Simulation summary

Am2CCl2N2 in C2/m / r²SCAN / electric field gradient Vzz at C: -3.97 ×10²¹ V/m² / ηQ(C): 0.04 / electric field gradient Vzz at N: 1.40 ×10²¹ V/m² / ηQ(N): 0.05 / N NQCC (absolute value): 0.691 MHz / max. NQR freq. (N): 0.526 MHz
CoPRh in Pnma / r²SCAN / electric field gradient Vzz at Co: -1.42 ×10²¹ V/m² / ηQ(Co): 0.31 / Co NQCC (absolute value): 14.4 MHz / max. NQR freq. (Co): 3.05 MHz / electric field gradient Vzz at Rh: 3.30 ×10²¹ V/m² / ηQ(Rh): 0.66